First-principles data

rhombohedral ZrAl<sub>2</sub>PbO<sub>6</sub> (R32, rhombohedral) was studied in MACE-MPA-0 (machine-learned potential) (remark: without LO-TO splitting), where its top zone-centre optical mode equals 739 cm⁻¹.